r2SCAN ΔSCF on r2SCAN+rVV10 geometries predicts that a surface O atom (bonded to 2 Hf, and to Zn of the adsorbate; 0.7 Å below the adsorbate-free surface's top heavy atom) beside the adsorbed product of the step O-ZnEt* + H2O → O-Zn(OH)* + C2H6 (earlier: ZnEt2 binds at O-H and loses Et as C2H6) on hydroxylated monoclinic HfO2(-111), with 2.3 terminal OH and 2.3 bridging OH per nm² (coverage 0.76 per nm²) (remark: its lab check passed, but had no case like this; the product may have lower forms) has a core-level O 1s binding energy (from the vacuum level of the adsorbate-free surface, calibrated to one measured line) of 534.71 eV, a core-level O 1s binding-energy shift (relative to the substrate's own line) of -0.50 eV, an initial-state part of the O 1s shift (relative to the substrate's own line) of -0.68 eV and a final-state (screening) part of the O 1s shift (relative to the substrate's own line) of 0.18 eV.